First-principles data

Calculations on a surface F atom (bonded to 2 Al; 0.2 Å above the adsorbate-free surface's top heavy atom) beside reacted BCl3 (split into BCl2 (on O) and Cl (on Al)) on a-Al$_{2}$O$_{3}$ (7.2 F/nm²) (coverage 0.90 per nm²) with r²SCAN on r²SCAN+rVV10 geometries (remark: one small patch, and a learned potential made the glass; the surface is metastable, as it has a lower form; other products may be lower) yield a Bader charge of F (ground state) of -0.87 e and a Bader charge of F (with the core hole, counting its charge) of -0.03 e.
Calculations on ZnO:Be (41.7 cat%), layered hexagonal structure with the layers fixed flat (stress-free, one quasi-random Zn28Be20O48 cell) with HSE06 on r²SCAN+rVV10 geometries (remark: not checked against measurements) yield an energy relative to the wurtzite phase of 209.7 meV per formula unit.
With r²SCAN ΔSCF on r²SCAN+rVV10 geometries, we obtain for a surface O atom (bonded to 3 Ir, and to Al of the adsorbate; 0.1 Å above the adsorbate-free surface's top heavy atom) beside intact adsorbed AlMe2(OiPr) on Ir(111), with a quarter layer of O in fcc hollows (2×2) (coverage 0.98 per nm²) (remark: its lab check passed, but had no case like this; at best metastable, as a reacted form is lower) a core-level O 1s binding energy (from the Fermi level, calibrated to one measured line) of 530.47 eV.
Calculations on Ta5Sb4 (space group I4/m) (r2SCAN structure) with r²SCAN + SOC + Boltzmann transport with a constant mean free path (remark: not checked against measurements) yield a transverse orbital magnetoresistance Δρ/ρ (averaged over three axes, with field times mean free path at 100 T nm) of 2.8 %, a transverse orbital magnetoresistance Δρ/ρ (averaged over three axes, with field times mean free path at 1000 T nm) of 79 %, a longitudinal orbital magnetoresistance Δρ/ρ (averaged over three axes, with field times mean free path at 100 T nm) of 2.0 % and a longitudinal orbital magnetoresistance Δρ/ρ (averaged over three axes, with field times mean free path at 1000 T nm) of 53 %.
With r²SCAN+rVV10//rev-vdW-DF2, we obtain for the formation of surface-bound Ta(N(CH$_{3}$)$_{2}$)3 and N(CH$_{3}$)$_{2}$ fragments from adsorbed Ta(N(CH$_{3}$)$_{2}$)4 on the (10-12) face of TaSi$_{2}$ terminated by Si atoms (remark: this method puts whole depositions too far uphill) a reaction energy (each species adsorbed separately) of -1.87 eV.
With r²SCAN+rVV10, we obtain for the ligand transfer F* + NbCl5 → Cl* + NbFCl4, which hands Cl to a top Ga atom (originally bonded to 3 F and 2 O) on fluorinated β-Ga$_{2}$O$_{3}$(010) with 11.6 F/nm² (1.37 nm² cell) (remark: this method missed its lab check on barriers; a higher saddle may lie on the way; a lower path may exist; the ligand ends on another atom; the surface is metastable, as it has a lower form) an overall barrier (largest rise from any state to a later one, desorption included) of 1.44 eV.
Calculations on an O atom (bonded to 3 Ga at 1.82 to 1.94 Å) in amorphous Ga-Zn mixed oxide with a molar Ga-to-Zn ratio of 5:1 (defect-free, quenched sample 2) with LAK on r²SCAN geometries (remark: such values missed their lab check; a learned potential made the glass) yield a quadrupole coupling C_Q of ¹⁷O of 4.39 MHz.
Calculations on the gas-phase dissociative electron attachment e⁻ + IrHCl → IrH⁻ + Cl with PBE0-D3(BJ)//ωB97X-D3(BJ) (remark: not checked against measurements) yield a thermochemical threshold energy at 0 K of 2.19 eV.
Calculations on a Zn atom (bonded to 4 O at 1.92 to 2.13 Å) in InGaZnO$_{4}$ with an amorphous structure (defect-free, quenched sample 8) with r²SCAN with semicore states (remark: such values missed their lab check; a learned potential made the glass) yield a quadrupole coupling C_Q of ⁶⁷Zn of 32.0 MHz.
Calculations on the unimolecular gas-phase decomposition of PH$_{2}$(NH$_{2}$) to PH$_{2}$ + NH$_{2}$ with ωB97M-V//ωB97X-D3(BJ) (remark: not checked against measurements) yield a bond dissociation energy at 0 K of 3.27 eV.
With RPBE//rev-vdW-DF2, we obtain for TaI$_{5}$* → TaI$_{4}$* + I* on the N-terminated ε-TaN(10-11) surface (remark: it probably has a faster way to split; no saddle, as the path falls straight to the products; a reactant or product has no intact minimum; further bonds break past the saddle) an energy of the proposed path's top relative to the gas-phase reactant of -2.84 eV.
Calculations on TaRh2 (space group Pnma) (r2SCAN structure, axes b < a < c) with PBEsol + Boltzmann transport with a constant relaxation time (remark: the same calculation in r2SCAN missed its lab check on Hall coefficients for a constant mean free path) yield an ordinary weak-field Hall coefficient at 295 K (negative if electron-like) (field along a) of 6.81 ×10⁻¹⁰ m³/C, an ordinary weak-field Hall coefficient at 295 K (negative if electron-like) (field along b) of 11.1 ×10⁻¹⁰ m³/C, an ordinary weak-field Hall coefficient at 295 K (negative if electron-like) (field along c) of 16.3 ×10⁻¹⁰ m³/C and an ordinary weak-field Hall coefficient at 295 K (negative if electron-like) (averaged over directions) of 11.4 ×10⁻¹⁰ m³/C.
With optB88-vdW//rev-vdW-DF2, we obtain for CH3CH2C(O)CHCCHCHCH adsorbed on Ru(0001) (remark: the same calculation in rev-vdW-DF2 missed its lab check) a formation energy (against CH4(g), H2O(g) and H2(g)) of 6.05 eV.
Calculations on a surface Si atom (bonded to 3 O, and to O of the adsorbate; 1.3 Å below the adsorbate-free surface's top heavy atom) beside reacted butanal (inserted into a surface Si-O bond) on a-SiO$_{2}$ with OH coverage of 4.1 nm⁻² (coverage 0.69 per nm²) with r²SCAN ΔSCF on r²SCAN+rVV10 geometries (remark: its lab check passed, but had no case like this; one small patch, and a learned potential made the glass; the surface is metastable, as it has a lower form; other products may be lower) yield a core-level Si 2p3/2 binding energy (from the vacuum level of the adsorbate-free surface, calibrated to one measured line) of 108.96 eV, a core-level Si 2p3/2 binding-energy shift (relative to the substrate's own line) of 0.10 eV, an initial-state part of the Si 2p3/2 shift (relative to the substrate's own line) of -0.06 eV and a final-state (screening) part of the Si 2p3/2 shift (relative to the substrate's own line) of 0.16 eV.
With DD-r²SCAN, we obtain for a La$_\text{Hf}$-V$_\text{O}$ pair in m-HfO$_{2}$ (on the O site with 3 Hf neighbours at a mean 2.08 Å, net spin 1 μB at charge +2 and 0 μB at charge +1) (remark: the host itself traps this carrier about as well) a transition level above valence band (+2/+1) of 0.64 eV and a transition level below conduction band (+2/+1) of 5.94 eV.
Calculations on RuAl thermal ALD with alternating RuF5 and Al(CH3)3 pulses, RuF5 first, on Al-terminated RuAl(100) (doses: 10 Pa for 2 s then 100 Pa for 10 s, with 5 s purges) with a mean-field microkinetic model on r²SCAN+rVV10//rev-vdW-DF2 (worse than guessing on published processes) (remark: this model missed its lab check; saturation is unsure, as dense layers rebuild the surface; no growth of RuAl, with solid C favoured; that may be false, as this functional puts deposition too far uphill) yield a net Al growth per cycle (200 °C) of 0.00 atoms/nm² and a net Ru growth per cycle (200 °C) of 0.00 atoms/nm².